Simulation summary

a free-standing (-111) slab of monoclinic (P21/c) HfO2 with 2 cation layers (with 4 adsorbed H2O per face in a 44 Å² surface unit cell) was studied in r2SCAN+rVV10 (remark: not checked against measurements), where its surface stress f along the 6.69 Å cell axis (f > 0 for tension) equals 1.35 N/m, its surface stress σs perpendicular to the 6.69 Å cell vector (negative if compressive) equals 1.41 N/m and its absolute off-diagonal component of the surface stress tensor, with one axis along the 6.69 Å cell edge equals 0.15 N/m.